{"compound": "In2Al3PAs4", "space_group": "Cm", "method": "r2SCAN meta-GGA", "ΔE_f [eV/atom]": -0.53}
{"compound": "MnVAsSb", "space_group": "P3m1", "method": "DFT (PBEsol)", "ΔE_f [eV/atom]": -0.14}
{"compound": "In2Al4AsPSb4", "space_group": "P3m1", "method": "PET-OMAD-S+D3(BJ) (machine-learned potential)", "ΔE_f [eV/atom]": -0.06}
{"compound": "HfSi4C5", "space_group": "P3m1", "method": "DFT (PBE)", "remark": "doubtful: it includes the strain energy of another functional's geometry", "ΔE_f [eV/atom]": -0.15}
{"compound": "K3Li3Bi2", "space_group": "P-6m2", "method": "DFT (PBEsol)", "ΔE_f [eV/atom]": -0.30}
{"compound": "NbP", "space_group": "P-6m2", "method": "revPBE", "ΔE_f [eV/atom]": -1.01}
{"compound": "Al2PAs", "space_group": "F-43m", "method": "r2SCAN meta-GGA", "remark": "doubtful: it includes the strain energy of another functional's geometry", "ΔE_f [eV/atom]": -0.68}
{"compound": "IrRhCo2", "space_group": "R-3m", "method": "r2SCAN meta-GGA", "remark": "doubtful: it includes the strain energy of another functional's geometry", "ΔE_f [eV/atom]": 0.05}
{"compound": "TiMo2NbO8", "space_group": "C2/m", "method": "DFT (PBE)", "remark": "not the ground state", "ΔE_f [eV/atom]": -2.26}
{"compound": "TaZnB4", "space_group": "Pmmm", "method": "DFT (PBE)", "ΔE_f [eV/atom]": -0.14}
{"compound": "SnSiO4", "space_group": "C2", "method": "SevenNet-0 (machine-learned potential)", "ΔE_f [eV/atom]": -2.08}
{"compound": "AgAl3", "space_group": "P4/mmm", "method": "PET-OMat-S (machine-learned potential)", "ΔE_f [eV/atom]": -0.02}